DFT results

| Formula | Space group | System | Functional | Remark | Result |
|---|---|---|---|---|---|
| anatase TiO2 with 3 Te for Ti in 8 formula units | - | one quasi-random cell, stress-free, space group P1, the ideal anatase cell's axes a ≤ b, single domain at 0 K and fixed strain | r²SCAN+rVV10 with PBEsol's Born charges and ε∞ | this method missed its lab check; the anatase cell is partly reconstructed; the cell is polar, so this may be a frozen ferroelectric's response | lowest eigenvalue of ε(0) 20.0; middle eigenvalue of the static dielectric tensor 26.6; static dielectric constant κ along the highest-permittivity principal axis 51.6 |
| OH- and H-passivated Si(100)-2×1 with one of each per dimer, lined up on opposite sides of the dimer row | - | reaction O-H* + SiH3(NiPr2) → O-SiH3* + HNiPr2 (first ligand exchange), calculated in a cell of 1.18 square nanometers | r²SCAN+rVV10 | its k-points omit Γ, so the gap may be too wide | calculated electronic gap of the thin slab model with its surface states prior to the reaction step 1.55 eV; calculated band gap of the thin slab at the transition state (surface states included) 1.51 eV; calculated thin-slab band gap including surface states after the reaction and removal of any gaseous product 1.55 eV |
| β-Si3N4(0001) surface with 6.0 NH2 and 6.0 NH groups per nm² | - | surface N atom (bonded to 2 Si, and to Al of the adsorbate; 1.4 Å below the adsorbate-free surface's top heavy atom) beside the adsorbed product of the step N-H* + AlMe2(OiPr) → N-AlMe(OiPr)* + CH4, θ = 0.67 nm⁻² | HSE06 ΔSCF on r²SCAN+rVV10 geometries | its lab check passed, but had no case like this; the product may have lower forms | nitrogen 1s ionisation energy referred to the adsorbate-free surface's vacuum level after calibration against a single measured line 399.94 eV; N 1s core-level shift with respect to the substrate line -0.49 eV |
| ZrCl4/NiSi(010) adsorption system, bare substrate, Pnma axes with b < a and b < c | - | molecular adsorption, coverage 0.89 nm⁻² | r²SCAN+rVV10 | the thin slab distorts; the surface is metastable, as it has a lower form; a bond of the surface opens | net Bader charge of the adsorbate -0.50 e; ΔΦ 0.20 eV |
| Ru on the Si site at the Σ11 (113)[1-10] symmetric tilt grain boundary in fluorite CoSi2 | - | solute coverage of one atom per 0.94 nm² | RPBE | not checked against measurements; the fracture surfaces are metastable | Rice-Wang change in work of separation per solute atom, solute left in its as-cleaved position (negative if embrittling) 0.72 eV |
| InGaZnO4 (amorphous, quench rate = 3 K/ps) | - | In atom (bonded to 5 O; 3.79 Å from the defect) at interstitial H (charge +1; as a hydroxyl; nearest metals Zn at 2.5 Å, Zn at 2.6 Å, In at 2.7 Å, Zn at 2.9 Å and Zn at 3.0 Å) | HSE06 on r²SCAN geometries | such values missed their lab check, which had only other elements; a learned potential made the glass | C_Q(¹¹⁵In) -154 MHz |
| B-Nb2O5 | C2/c | interstitial As | r²SCAN with HSE06 band edges | a lower state may be missing; the host's gap is unsure | (+3/−1) level relative to the valence band maximum 3.52 eV; (+3/−1) level's depth below the conduction band minimum 0.55 eV |
| ligand substitution reaction [Fe(NH3)5(H2O)]³⁺ + NH3 → [Fe(NH3)6]³⁺ + H2O in water | - | - | PBE0-D3(BJ)/SMD//B3LYP-D4 with no outer waters | the same calculation in ωB97M-V/SMD missed its lab check; the method's mean absolute error on like measurements is 8.8 log units | log10 K_assoc at T = 25 °C 7.1 |
| amorphous SiBCN with 8% H (modelled as Si28B24N54C8H10) | - | one H2 molecule | r²SCAN+rVV10 | not checked against measurements; the glass is a bond-switching model; for the intact gas, which may also react with the glass | dissolution energy at the most favourable site (referenced to the free gas, negative for binding, 5-cell median) -0.18 eV; dissolution energy at the most favorable site including zero-point energy (referenced to the free gas, negative for binding, median across 5 cells) -0.11 eV |
| rhombohedral yttrium oxide fluoride | R-3m | Si_F center | HSE06 hybrid DFT | this charge state isn't settled | nearest-neighbour Si–O distance, charge state -1 1.91 Å; off-centre displacement of the Si atom at charge -1 1.74 Å; nearest-neighbour Si–Y distance, charge state -2 2.52 Å; off-centre displacement of the Si atom at charge -2 0.28 Å; nearest-neighbour Si–Y distance, charge state -3 2.52 Å; off-centre displacement of the Si atom at charge -3 1.55 Å |
| gaseous NbI⁺ | - | cation of: niobium monoiodide | ωB97M-V//ωB97X-D3(BJ) | - | ground state multiplicity M 4 |
| non-crystalline In–Ga–Zn oxide with [In]:[Ga]:[Zn] = 2:1:3 | - | Ga atom (with a share of the trapped electrons; neighbours O at 1.88, 1.94, 1.95 and 2.14 Å; nearest metal In at 2.80 Å; 1.66 Å from the defect) at an O vacancy (charge 0; the missing O was bonded to 1 In, 1 Ga and 2 Zn; nearest metals Ga at 1.7 Å, In at 1.9 Å, Zn at 2.0 Å, Zn at 2.6 Å and Ga at 2.8 Å) | HSE06 ΔSCF on r²SCAN geometries | not checked against measurements; a learned potential made the glass; it may ionize in a larger cell | ΔBE(Ga 2p) relative to the Ga mean in the defect-free film -0.63 eV |
| gaseous TiCl3(NCO) | - | name: trichloro(isocyanato)titanium | binary-encounter-Bethe (BEB) theory on Hartree-Fock orbitals with an ωB97M-V threshold | not checked against measurements; Hartree-Fock's electronic state may differ from DFT's | kiz (Maxwellian, Te = 2 eV) 1.7e-16 m³/s; kiz (Maxwellian, Te = 3 eV) 1.9e-15 m³/s; kiz (Maxwellian, Te = 5 eV) 1.5e-14 m³/s; kiz (Maxwellian, Te = 10 eV) 9.3e-14 m³/s |
| gas-phase reaction Ti(OMe)4(py) → Ti(OMe)4 + pyridine | - | py: pyridine | ωB97M(2)//PBE0-D3(BJ) | not checked against measurements | bond strength as the dissociation enthalpy at T = 298 K 55.8 kJ/mol |
| H-terminated Ge(001)-(2×1) except at the reaction site | - | reaction Ge2H6(g) → GeH3* + GeH3* (dissociative adsorption; GeH3 goes to the Ge atom and GeH3 to the Si atom) at the two atoms of one dimer (bare Ge and bare Si), cell cross-section 2.56 nm² parallel to the surface | HSE06-D3(BJ)//r²SCAN+rVV10 with a ωB97M-V cluster correction | r2SCAN+rVV10 missed its lab check on barriers; other bonds change too; the product isn't quite the equation's | activation energy of the reverse reaction 1.46 eV |
| +2 charge state of the peroxide created when holes self-trap in amorphous 1:1:4 In-Ga-Zn oxide | - | on atoms within a few Å of an O site at the VBM, initial O–Zn bond lengths 1.87, 1.94 and 1.96 Å | HSE06 (relaxed in HSE06) | a learned potential made the glass; not checked against measurements, and a related check on crystals missed; one site in one model | (+2/0) level's depth below the conduction band minimum 1.36 eV; (+2/0) level relative to the valence band maximum 1.07 eV |